formula & symmetry & system & functional & remark & result \\
\hline
Ga–Sc co-doped polar o-phase Hf0.5Zr0.5O2 (Pca2_1) with Ga on 6.25% and Sc on 6.25% of cation sites, compensated by vacancies on 3.12% of O sites & - & σ = 0, Hf14Zr14Ga2Sc2O62 SQS (one configuration), monodomain, direction 1 = longest axis, direction 3 = +P defined from the fluorite structure & DFT-r2SCAN & not checked against measurements; a more distorted form of the stress-free polar phase is lower & elastic stiffness coefficient c11 (Voigt notation) 305 GPa; elastic stiffness coefficient c22 (Voigt notation) 369 GPa; elastic stiffness coefficient c33 (Voigt notation) 368 GPa; elastic stiffness coefficient c23 (Voigt notation) 127 GPa; elastic stiffness coefficient c13 (Voigt notation) 92 GPa; elastic stiffness coefficient c12 (Voigt notation) 118 GPa \\
gas-phase reaction SiH2(NEt2)2 → SiH(NEt2) + HNEt2 & - & - & transition-state theory on ωB97M-V//PBE0-D3(BJ) & not checked against measurements & log10 of the first-order rate coefficient at the high-pressure limit, in s⁻¹, at 200 °C -18.5; log10 of the first-order rate coefficient at the high-pressure limit, in s⁻¹, at 300 °C -12.9; log10 of the first-order rate coefficient at the high-pressure limit, in s⁻¹, at 400 °C -9.1 \\
HF/β-Si3N4(10-10) adsorption system, bare surface & - & undissociated, 0.76 molecules/nm² & r²SCAN+rVV10 & at best metastable, as a reacted form is lower in r2SCAN+rVV10 & distortion energy of the surface on adsorption 0.15 eV; adsorbate contribution to the deformation energy 0.02 eV; interaction energy between the distorted adsorbate and distorted surface -0.88 eV; ΔE_c,nl on adsorption (nonlocal dispersion term) -0.08 eV; change in zero-point energy upon adsorption 0.07 eV; highest harmonic vibrational frequency of the adsorbate 3679 cm⁻¹ \\
D022 HfGa3 & I4/mmm & (001) top surface, current along [100], single crystal with fully diffuse surfaces & r²SCAN + a Boltzmann size-effect model & not checked against measurements; its bulk resistivity comes from a calculation that missed its lab check & 295 K resistivity of a square nanowire, 5 nm × 5 nm cross-section 45.9 μΩ·cm; 295 K resistivity of a square nanowire, 10 nm × 10 nm cross-section 28.1 μΩ·cm; 295 K resistivity of a square nanowire, 20 nm × 20 nm cross-section 19.2 μΩ·cm \\
interstitial O in amorphous In-Zn-O with an In/Zn atomic ratio of 5/1 & - & at a site where it rests at charge 0 as a peroxide ion, with O bonded to In at 2.31 Å, In at 2.36 Å, In at 2.42 Å, and O bonded to Zn at 2.06 Å, In at 2.20 Å, In at 2.39 Å & HSE06 (relaxed in HSE06) & a learned potential made the glass; not checked against measurements, and a related check on crystals missed; one site in one model; a lower form of another sort isn't counted & (0/-) charge transition level below the CBM -0.30 eV; (-/2-) charge transition level below the CBM 1.00 eV; (0/-) charge transition level above the VBM 2.42 eV; (-/2-) charge transition level above the VBM 1.12 eV \\
amorphous oxide with a metal composition of In:Ga:Zn = 2:1:1 & - & O atom (bonded to 2 In, 1 Ga and 1 Zn at 1.87 to 2.26 Å), defect-free, melt-quenched sample 3 & r²SCAN with semicore states & such values missed their lab check; a learned potential made the glass & ¹⁷O quadrupolar coupling constant C_Q 2.28 MHz \\
tungsten disilicide & - & step edge parallel to [1-10] between (110) terraces, C11b structure, unreconstructed, one layer high, from the vicinal (2 2 -1) surface with terraces 15.6 Å wide, third lowest-energy edge termination in PBEsol at midway chemical potentials, whose least coordinated atom is W with 5 neighbours, with 1 fewer Si atom per period than the crystal and its terraces would have, for the W atom with 9 neighbours within 3.13 Å & DFT-PBEsol & - & atomic shift from the bulk-truncated position perpendicular to the vicinal plane (positive toward the vacuum) -0.02 angstrom; average bond length change relative to bulk 0.0 %; occupied d-band center relative to the Fermi level -2.68 eV \\
Al(Me-amd)Cl adsorbed on Al-terminated RuAl(100) & - & Me-amd: N,N'-dimethylacetamidinate & rev-vdW-DF2 & - & shortest Al_ads–Al_surf distance 2.54 angstrom; d_min(N–Al), adsorbate N to surface Al 2.03 angstrom; d_min(C–Al), adsorbate C to surface Al 2.04 angstrom; intramolecular Al–N bond length of the adsorbed species 1.95 angstrom; longest carbon-nitrogen bond length in the adsorbate 1.56 angstrom; intramolecular Al–C bond length of the adsorbed species 2.49 angstrom \\